DFT results

DFT (r2SCAN) predicts that an O atom (bonded to 2 Ga and 2 Zn; 3.38 Å from the defect) at interstitial H (charge -1; as a hydroxyl; nearest metals Ga at 2.5 Å, In at 2.8 Å, Zn at 3.1 Å, Ga at 3.2 Å and Zn at 5.4 Å) in amorphous InGaZnO4 of low density (5.24 g/cm³) (remark: such values missed their lab check; a learned potential made the glass; it may ionize in a larger cell; metals trap two of the electrons, and in HSE06 such forms are almost never as stable as charge +1; includes a lasting rearrangement of the glass) has a ¹⁷O quadrupole coupling C_Q (eQV_zz/h) of 3.84 MHz and an electric field gradient asymmetry parameter of 0.26.